DFT results

Compound, Space group, Method, Calculated bandgap [eV]
InAl2AsSb2, Imm2, WC, 0.7